Computed values

- Nb3Ge2 (P4/mbm), neutral Nb vacancy (4-fold site), 30-atom cell, Ge-rich: r2SCAN meta-GGA ΔE_f 1.11 eV